HSE06+D3 gives a two-dimensional (2D) nanosheet of SnTeS4 (#10) (4 layers) an ionization potential (IP) of 6.3 eV.
HSE06 gives the WTi2SiC4 (11-20) surface (#156) (6.5 Å film) (remark: doubtful: this k-mesh is coarse for a metal) an ionization potential (IP) of 4.1 eV.
N12-SX predicts that the BeAg2SnSe4 (100) surface (#82) (5.9 Å film) has an ionization potential (IP) of 5.5 eV.
r2SCAN+D3(BJ)-ATM gives the MgZn4Se4Te (010) surface (#44) (4.1 Å film) an ionization potential (IP) of 5.7 eV.
r2SCAN+D3(BJ)-ATM gives the MoO2 (311) surface (#225) (8.9 Å film) an ionization potential (IP) of 4.9 eV.
HSEsol predicts that the (100) surface of GeSi3 (P-4m2) (5.8 Å film, hydrogen-capped) has an ionization potential (IP) of 5.2 eV.
PBEsol predicts that the Ga2PSb (11-20) surface (#156) (10.2 Å film) has an ionization potential (IP) of 4.8 eV.
PBEsol gives the (100) face of avogadrite (KBF4) (8.6 Å film) an ionization potential (IP) of 8.4 eV.
HISS+SOC predicts that a (010) film of KLi2Sb (about 14 Å thick (on the ordered crystal's own axes), with Ag for the outermost Li) has an ionization potential (IP) of 3.9 eV.
LDA predicts that a (100) thin film of BeZn2Te3 (about 8 Å thick ({110} on the underlying cubic axes), with S for the outermost Te) has an ionization potential (IP) of 5.7 eV.
r2SCAN+D3(BJ) gives the Na3VBr6 (100) surface (#5) (10.1 Å film) (remark: doubtful: the cells may differ in a second way, such as a distortion that only some of them made, so their differences needn't come from the stated change) an ionization potential (IP) of 6.0 eV.
HSE06 gives the V3PO7 (11-20) surface (#160) (8.0 Å film) an ionization potential (IP) of 5.8 eV.
HSEsol gives a two-dimensional (2D) nanosheet of MgMn2O8 (#164) (2 layers) an ionization potential (IP) of 9.4 eV.
HSE06 predicts that the GaAl2N3 (010) surface (#9) (14.1 Å film) has an ionization potential (IP) of 6.5 eV.
BEEF-vdW predicts that the HgInPSe (11-20) surface (#160) (10.5 Å film) has an ionization potential (IP) of 5.6 eV.
r2SCAN-L predicts that the CsAsF4 (100) surface (#5) (19.0 Å film) has an ionization potential (IP) of 6.8 eV.